Simulation summary

HSE06+D3(BJ) predicts that Sc at the vanadium position in S₄VW (space group #164) (1 in every 6 substituted) has a near-Fermi-level density of states (DOS, window half-width ≈ 0.4 eV) of 0.080 states/eV per atom, a spin polarization around the Fermi energy of 57.64 %, a net spin magnetisation per cell of 4.17 μB and a largest atomic spin magnetic moment of 1.040 μB.
r2SCAN+SOC gives Zn₃Zr₂ (space group #127) a near-Fermi-level density of states (DOS, window half-width ≈ 0.4 eV) of 0.431 states/eV per atom.
PBEsol predicts that neutral antisite Cu on the Au sublattice (10-fold site) in Au₁₀CaCu₂ (space group #2) (cell size N_atoms = 26) has a near-Fermi-level density of states (DOS, window half-width ≈ 0.4 eV) of 0.283 states/eV per atom.
r2SCAN-L predicts that N at the C position (site 5 of 7) in C₇Hf₂Ta₂V₃ (space group #160) (14.3% N substitution) has a near-Fermi-level density of states (DOS, window half-width ≈ 0.4 eV) of 0.390 states/eV per atom.
OFR2 gives a neutral Ti vacancy in Ti2Pt9In (space group P4/mmm) (24-atom cell) a near-Fermi-level density of states (DOS, window half-width ≈ 0.4 eV) of 0.645 states/eV per atom.
r2SCAN+SOC gives Au at the Rh position in Nb₃Rh (space group #223) (25% Au substitution) a near-Fermi-level density of states (DOS, window half-width ≈ 0.4 eV) of 0.942 states/eV per atom.
HSE06 gives Al at the Zn position (site 3 of 5) in AgBa₂Zn₇ (space group #115) (1 in every 28 substituted) a near-Fermi-level density of states (DOS, window half-width ≈ 0.4 eV) of 0.532 states/eV per atom.
HSE06 predicts that Cr at the Mo position in MoTaTiW (space group #216) (1 in every 8 substituted) has a near-Fermi-level density of states (DOS, window half-width ≈ 0.4 eV) of 0.881 states/eV per atom, a spin polarization around the Fermi energy of 2.86 %, a net spin magnetisation per cell of 1.629 μB and a largest atomic spin magnetic moment of 3.368 μB.
HSE06 gives Ga substituting for Si (site 1 of 3) in Ti3Mo2Si3C8 (space group P3m1) (11.1% Ga) a near-Fermi-level density of states (DOS, window half-width ≈ 0.4 eV) of 0.246 states/eV per atom.
WC predicts that a neutral N interstitial in CGaMnV (space group #164) (cell size N_atoms = 32) has a near-Fermi-level density of states (DOS, window half-width ≈ 0.4 eV) of 0.559 states/eV per atom, a spin polarization around the Fermi energy of -17.54 % and a largest atomic spin magnetic moment of 2.234 μB.
BLYP gives TaNbSi2P2 (space group P4mm) a near-Fermi-level density of states (DOS, window half-width ≈ 0.4 eV) of 0.230 states/eV per atom.
PBEsol gives neutral antisite Hf on the Al sublattice in Al₂C₅Hf₂Ti₂ (space group #166) (cell size N_atoms = 33) a near-Fermi-level density of states (DOS, window half-width ≈ 0.4 eV) of 0.303 states/eV per atom.
rMS-RPBEl predicts that Cd at the Cu position in Cu₂MgSnTe₄ (space group #111) (25% Cd substitution) has a near-Fermi-level density of states (DOS, window half-width ≈ 0.4 eV) of 0.202 states/eV per atom.
LDA predicts that Zn substituting for Ga (5-fold site) in Ca2Pt4AgGa3 (space group P-4m2) (1 in 12) has a near-Fermi-level density of states (DOS, window half-width ≈ 0.4 eV) of 0.364 states/eV per atom.
PBEsol+U predicts that PuO2 (space group Fm-3m) (remark: doubtful) has a near-Fermi-level density of states (DOS, window half-width ≈ 0.4 eV) of 0.764 states/eV per atom and a spin polarization around the Fermi energy of 100 %.
r2SCAN gives MoNb₃Ru (space group #15) a near-Fermi-level density of states (DOS, window half-width ≈ 0.4 eV) of 0.473 states/eV per atom.
r2SCAN+rVV10+SOC predicts that Ta2Se (space group P4/nmm) has a near-Fermi-level density of states (DOS, window half-width ≈ 0.4 eV) of 0.531 states/eV per atom.
PBEsol predicts that Hf₃In₂Pt₁₈Ti (space group #107) has a near-Fermi-level density of states (DOS, window half-width ≈ 0.4 eV) of 0.396 states/eV per atom and an excess enthalpy over a mechanical mixture of P4/mmm Ti₂Pt₉In and P4/mmm Hf₂Pt₉In of 2.887 meV/atom.
r2SCAN predicts that Nb2Co3Al (space group P63/mmc) has a near-Fermi-level density of states (DOS, window half-width ≈ 0.4 eV) of 1.193 states/eV per atom, a Voigt–Reuss–Hill shear modulus of 84.97 GPa, a modulus of elasticity (Hill average) of 226.1 GPa, an elastic stiffness constant C11 of 403.2 GPa, an elastic stiffness constant C12 of 121.7 GPa and an elastic stiffness constant C13 of 145.6 GPa.
rev-vdW-DF2 gives Pb at the Al position in Al₄HfTi₂ (space group #139) (1 in every 16 substituted) a near-Fermi-level density of states (DOS, window half-width ≈ 0.4 eV) of 0.708 states/eV per atom.
r2SCAN predicts that CuPdSn₄ (space group #69) has a near-Fermi-level density of states (DOS, window half-width ≈ 0.4 eV) of 0.395 states/eV per atom.
HSE06 gives Cu₅In (space group #65) a near-Fermi-level density of states (DOS, window half-width ≈ 0.4 eV) of 0.245 states/eV per atom.
r2SCAN+SOC gives a neutral Ti vacancy in Ba2Ti2O5 (space group P4/mmm) (36-atom cell) a near-Fermi-level density of states (DOS, window half-width ≈ 0.4 eV) of 0.319 states/eV per atom.
r2SCAN gives Au at the Si position in CsCl-type RuSi (1 in every 16 substituted) a near-Fermi-level density of states (DOS, window half-width ≈ 0.4 eV) of 0.221 states/eV per atom.
r2SCAN gives neutral antisite Rh on the Al sublattice (8-fold site) in Al₄NiRh₃ (space group #123) (cell size N_atoms = 32) a near-Fermi-level density of states (DOS, window half-width ≈ 0.4 eV) of 0.435 states/eV per atom.
HISS gives CuSr₂ (space group #62) a near-Fermi-level density of states (DOS, window half-width ≈ 0.4 eV) of 0.685 states/eV per atom.
PBEsol gives In₃Ru (space group #62) a near-Fermi-level density of states (DOS, window half-width ≈ 0.4 eV) of 0.379 states/eV per atom.
r2SCAN+SOC gives W substituting for Cu in L10 AuCu (space group P4/mmm) (1 in 16) a near-Fermi-level density of states (DOS, window half-width ≈ 0.4 eV) of 0.363 states/eV per atom.
rVV10 predicts that neutral antisite Ta on the Zr sublattice in SeTaTe₃Zr (space group #156) (cell size N_atoms = 24) has a near-Fermi-level density of states (DOS, window half-width ≈ 0.4 eV) of 0.532 states/eV per atom.
HISS gives Ru4Ir5 (space group I4/mmm) a near-Fermi-level density of states (DOS, window half-width ≈ 0.4 eV) of 0.690 states/eV per atom.
HSE06 gives Mn at the Ir position (10-fold site) in IrSnZr (space group #190) (1 in every 12 substituted) a near-Fermi-level density of states (DOS, window half-width ≈ 0.4 eV) of 0.286 states/eV per atom.
TASK gives Al at the Co position in CoHfSi (space group #62) (25% Al substitution) a near-Fermi-level density of states (DOS, window half-width ≈ 0.4 eV) of 0.461 states/eV per atom.